Simulation summary

We ran hybrid DFT (HSE06) on Cs2Pb2ICl5 in Amm2, orthorhombic and found that its theoretical energy gap is 2.75 eV.

When RbNaNpBr6 in P-31c, trigonal is calculated with r²SCAN+U, the theoretical energy gap is 2.13 eV.

We ran DFT (r2SCAN) on Ba6Pd2S in P21/c, monoclinic and found that its theoretical energy gap is 0.00 eV.

When CaRuRhP2 in I-4m2, tetragonal is calculated with DFT (r2SCAN), the theoretical energy gap is 0.00 eV.

When La2Ir3Ge in R-3m, rhombohedral is calculated with DFT (r2SCAN), the theoretical energy gap is 0.00 eV.

When Sr7Ir4O15 in P21 is calculated with hybrid DFT (HSE06), the theoretical energy gap is 1.35 eV.

We ran hybrid DFT (HSE06) on CaScO(AsO4) in C2/c, monoclinic and found that its theoretical energy gap is 4.85 eV.

We ran hybrid DFT (HSE06) on ordered ScSe0.25S0.75 in Cmmm, orthorhombic and found that its theoretical energy gap is 0.00 eV.

When Mg6GaBi3 in Pbam, orthorhombic is calculated with r²SCAN+rVV10, the theoretical energy gap is 0.00 eV.

When SrZnOS (strontium zinc oxysulfide) in P212121, orthorhombic is calculated with hybrid DFT (HSE06), the theoretical energy gap is 3.97 eV.

When Ba3AlS5 in I4/mcm, tetragonal is calculated with r²SCAN+rVV10, the theoretical energy gap is 0.00 eV.

When Ba6Si2HBr3 in C2/m is calculated with r²SCAN+rVV10, the theoretical energy gap is 0.16 eV.

We ran hybrid DFT (HSE06) on Ce2AgP2N in C2/m, monoclinic and found that its theoretical energy gap is 0.00 eV.

When Cs2ZnZrS4 in Fddd, orthorhombic is calculated with hybrid DFT (HSE06), the theoretical energy gap is 4.07 eV.

When B6O in R-3m is calculated with hybrid DFT (HSE06), the theoretical energy gap is 2.80 eV.

When C4H12AgNSe5 in Cc, monoclinic is calculated with r²SCAN+rVV10, the theoretical energy gap is 1.27 eV.

When Rb2Rh2NpS6 in C2/m, monoclinic is calculated with hybrid DFT (HSE06), the theoretical energy gap is 2.11 eV.

When C28H28N4O2S2 in P-1, triclinic is calculated with r²SCAN+rVV10, the theoretical energy gap is 2.37 eV.

We ran hybrid DFT (HSE06) on C12H10Br2Se2 in P21, monoclinic and found that its theoretical energy gap is 2.40 eV.

We ran hybrid DFT (HSE06) on Ba2GaTeS5 in Cmc21, orthorhombic and found that its theoretical energy gap is 0.00 eV.

We ran hybrid DFT (HSE06) on C20H19Br in Pc, monoclinic and found that its theoretical energy gap is 3.83 eV.

We ran hybrid DFT (HSE06) on CsLiZrSe3 in P21/m, monoclinic and found that its theoretical energy gap is 1.79 eV.

We ran hybrid DFT (HSE06) on LiBiO2 in P4/nmm, tetragonal and found that its theoretical energy gap is 1.67 eV.

When RbSrZnF6 in Imma, orthorhombic is calculated with DFT (r2SCAN), the theoretical energy gap is 0.52 eV.